DFT results

compound	symmetry	theory	average volume per atom [Å³ per atom]
NiCo₈S₈ pentlandite	-	DFT (r2SCAN)	13.9
La₂Rh₃InAs₄	No. 115	DFT (r2SCAN)	19.9
Ti₃Co₂Au	No. 123	DFT (r2SCAN)	14.5
EuAl₃AmO₇	No. 35	DFT (r2SCAN)	13.2